Calculated properties

compound, space group, method, result
Al4Au3SnSr2, "P-4m2, no. 115", r2SCAN, states at Fermi level with spin-orbit coupling 0.38 per eV per atom
Cl8CsLiTl2, "R32, no. 155", r²SCAN+rVV10, mean electron mass 0.78 m_e
AgBr6Cu, "P-1, no. 2", r²SCAN+rVV10, electron mass (along b) 0.52 m_e; electron mass (at 3° from the normal to the bc plane) 4.8 m_e; electron mass (at 30° from [011]) 42 m_e
IPmS, "R-3m, no. 166", r²SCAN+rVV10, mean electron mass 1.40 m_e
Au9Zn4, "I4/m, no. 87", r2SCAN, volume 16.4 Å³/atom
Rb2KCrF6, Fm-3m, r²SCAN+U, net moment 0.30 μB/atom
Ba4BrClN2, "R-3m, no. 166", r²SCAN+rVV10, mean electron mass 0.57 m_e
PS2ScSe2, "P-1, no. 2", r²SCAN+rVV10, field gradient Vzz (Sc) 1.70 ×10²¹ V/m²; field gradient's asymmetry (Sc) 0.32; quadrupole coupling size (Sc) 9.02 MHz; highest NQR line (Sc) 1.91 MHz; field gradient Vzz (P) -1.36 ×10²¹ V/m²; field gradient's asymmetry (P) 0.29
CsHg2Se4Tl, "I222, no. 23", r²SCAN+rVV10 shifted to the HSE06 gap, calculated onset above band gap 0.22 eV; onset of direct absorption at 10 per μm 2.79 eV; direct absorption at 589 nm 0.19 per μm; efficiency of an ideal solar cell 0.5 μm thick by direct absorption 16.1 %
CNb2S2, "R-3m, no. 166", r²SCAN+rVV10, field gradient Vzz (Nb) -2.93 ×10²¹ V/m²; field gradient's asymmetry (Nb) 0.00; quadrupole coupling size (Nb) 22.7 MHz; highest NQR line (Nb) 3.78 MHz; field gradient Vzz (C) 0.19 ×10²¹ V/m²; field gradient's asymmetry (C) 0.01
Au11Sc3, "Immm, no. 71", r2SCAN, colour CIELAB (L*) 77; colour CIELAB (a*) 4; colour CIELAB (b*) 6; colour CIELAB (C*) 7
Cu3O6P, "Cmc2_1, no. 36", r2SCAN, "electrons per atom (filled shells, Cu 3d) 9.1; band centre from the valence band top (filled shells, Cu 3d) -2.38 eV; electrons per atom (filled shells, P 3p) 1.1; band centre from the valence band top (filled shells, P 3p) -5.91 eV; electrons per atom (filled shells, O 2p) 5.1; band centre from the valence band top (filled shells, O 2p) -3.72 eV"
Co4Ge3InLa2, "P-4m2, no. 115", r2SCAN, log moment slope with log volume 1.68; hydrostatic bulk modulus 86.2 GPa
C13H10O3S4, "P-1, no. 2", r²SCAN+rVV10, mean electron mass 4.90 m_e
MgNpO4, "Cmmm, no. 65", r2SCAN, calculated band gap 1.39 eV
I6InTiV, "C2, no. 5", r²SCAN+U+rVV10, hole mass (along c) 0.48 m_e; hole mass (along b) 0.56 m_e; hole mass (along a) 0.57 m_e